{"formula": "intermetallic LiCrRu2", "sg": "Fm-3m, cubic", "case": "+1% equibiaxial strain in (001), other strain components zero", "xc": "PET-MAD-S 1.6 (machine-learned potential)", "lowest optical phonon at the zone centre (negative if imaginary) [cm⁻¹]": 140.8}
{"formula": "MoNi", "sg": "P4/mmm", "xc": "DFT (r2SCAN)", "lowest optical phonon at the zone centre (negative if imaginary) [cm⁻¹]": 182.5}